DFT results

- wolframite-type magnesium tungsten oxide (space group No. 13): r²SCAN+U net spin moment 0.00 Bohr magnetons per atom
- Bi₂₂Cu₈GdO₄₈Y (space group No. 5): r²SCAN+U crystal density 8.63 g/cm³, formation energy with respect to competing phases 75 meV atom⁻¹